First-principles data

Compound	Space group	Case	Functional	Remark	Result
Hf2CuGe4	Cmcm	(170) surface	r²SCAN	-	WF 4.4 eV
Hg3TiS2F6	P-3m1	-	r2SCAN+U+rVV10, without spin-orbit coupling, over all directions	-	conduction-band effective mass 0.69 m0
Ba2BiIrO6	R-3	-	r²SCAN	-	maximum magnetic moment on an individual atom 0.85 Bohr magnetons; μ_0M_s 0.00 T; FM stabilisation energy against the most favourable competing order -3 meV per magnetic atom
BaLaCuO2(BO3)	P4bm	(100) slab	r²SCAN	may be polar	surface energy σ 1.6 J/m^2
Na3Ca2Cl7	Cmc21	(100) slab	r²SCAN	-	ionisation energy 7.4 eV
CuZnW2O8	P1	gap: HSE06, wavelength: 589, thickness: 100	an independent-particle absorption spectrum (r2SCAN+U, shifted to HSE06's gap)	-	computed absorption onset relative to the band gap 0.12 eV; refractive index at a wavelength of 589 nm 2.20; birefringence value (Δn) at λ = 589 nm 0.195
In2AlN3	Cmc21	-	HSEsol	-	heat of formation -0.5 eV/atom
Ta3C2	R-3m	-	Meep, on r2SCAN	-	wire-grid polarisation extinction ratio for 365 nm light 28.1 dB; wire-grid transmission for the passed polarisation at 365 nm 65 %
La2PtO4	I4/mmm	(103) slab	r²SCAN	-	WF 4.9 eV
Sc2Fe3Co	R-3m	-	r²SCAN	-	net magnetization 1.1 Bohr magnetons per atom
SrPbTi2O6	P4/mmm	-	r2SCAN with the gap of HSE06, with independent particles	-	film extinction coefficient at 633 nm 0.00; refractive index n of the film at 633 nm 2.53
Sc3GeAs2	Immm	start: r²SCAN	G0W0 from r2SCAN	-	hot-electron lifetime at 2 eV (G0W0) 13.7 fs; λ_IMFP of electrons at an energy of 2 eV (G0W0) 6.7 nm; hot-hole lifetime at 2 eV (G0W0) 5.4 fs; G0W0 hole inelastic mean free path at 2 eV 1.8 nm; λ_IMFP of electrons at an energy of 5 eV (G0W0) 1.4 nm
Mg2Al2S5	P-3m1	-	r2SCAN+rVV10	-	largest eigenvalue of κ_lat (r2SCAN, phonon BTE, T = 300 K) 15.38 W/m-K
LuAP (lutetium orthoaluminate)	-	-	r²SCAN	-	heat of formation -3.6 eV/atom
Ti2GeH	I4/mcm	(111) slab	r²SCAN	-	WF 3.8 eV
Hf4ZrC4	I4/m	-	r²SCAN	-	Ep,mid/Ep,max of the three principal plasma energies 1; solar absorptivity of a planar surface 52 %; visible light transmission (VLT) at 10 nm film thickness 28 %; plasmonic figure of merit −ε′/ε″ at 633 nm 0.00; optical reflectivity at a wavelength of 633 nm 49 %; variation of reflectance R with polarisation at 633 nm 14 points
SrAlGeF	P4/nmm	(101) slab	r²SCAN	-	surface energy σ 0.7 J/m^2
TmCu2Ge2	I4/mmm	-	r2SCAN+rVV10, for the best-conducting or the mean polarisation	above a zero of ε1 at 0.84 eV that is too damped to count	first plasmon energy Ep (best-conducting or mean polarisation) 16.62 eV
KNaSe	Pnma	-	r2SCAN+rVV10	-	computed band gap Eg 2.8 eV
Mg2ZnS3	Cmc21	temperature: 300	Boltzmann equation in r2SCAN+rVV10	-	isotropic average of the lattice thermal conductivity tensor at 300 K (Boltzmann transport, r2SCAN meta-GGA) 13.89 W/m-K; r2SCAN BTE phonon thermal conductivity κph in the direction of poorest heat conduction at 300 K 12.62 W/m-K; lattice thermal conductivity anisotropy ratio κ_max/κ_min at 300 K (BTE, r2SCAN) 1.23; mean fractional phonon linewidth at T = 300 K from r²SCAN Boltzmann transport calculations 0.90 %; ratio of coherence conductivity κc to total lattice thermal conductivity κL at 300 K (BTE with the r2SCAN functional) 1.00 %
Ba3InN	Imma	-	rev-vdW-DF2	-	cell volume per atom 34 Å³ per atom
Pd3Si	Pnma	-	r²SCAN	-	Drude plasma frequency calculated with r2SCAN 2.79 eV; electrical resistivity of a square nanowire 8 nm wide at 300 K (r2SCAN) 48.1 uOhm cm; resistivity due to phonon scattering at 77 K, calculated with Ziman's formula 4.24 uOhm cm; τ_Drude (300 K, r2SCAN) 26.2 fs; r2SCAN phonon-limited TCR at 300 K 0.360 % per K; r2SCAN electrical resistivity anisotropy ratio (max/min) 1.55
ZrMoMn	Imma	-	r²SCAN	-	maximum magnetic moment on an individual atom 2.76 Bohr magnetons; μ_0M_s 0.00 T; absolute DOS spin polarization at EF 0.00 %; FM stabilisation energy against the most favourable competing order -73 meV per magnetic atom
tetragonal yttrium digermanate	-	-	r2SCAN with independent particles and HSE06's gap, at 589 nm	-	refractive-index anisotropy Δn at 589 nm (when below the direct energy gap) 0.020; refractive index n at 589 nm (below the direct band gap) 1.84